Computed values

Calculations on AsMgPSn (Cc) with SevenNet-0 (machine-learned potential) yield a bulk modulus of 49 GPa.
With GGA-PBEsol, we obtain for AuAgIn3Sn (Pmm2) a bulk modulus of 67 GPa.
With GGA-PBEsol, we obtain for Ag2BeS4Sn (I-4) a bulk modulus of 71 GPa.
With GGA-PBEsol, we obtain for TiNb2Si2C5 (R3m) a bulk modulus of 195 GPa.
With vdW-DF2, we obtain for Po3Se8Te (P2/m) a bulk modulus of 23 GPa.
With PET-OMat-S (machine-learned potential), we obtain for iron(II) carbodiimide (R-3m) a bulk modulus of 96 GPa.
With PET-OMAD-S (machine-learned potential), we obtain for O8SnSr6 (Fm-3m) a bulk modulus of 89 GPa.
With HSE, we obtain for Al3Co2Pd (P4/mmm) a bulk modulus of 188 GPa.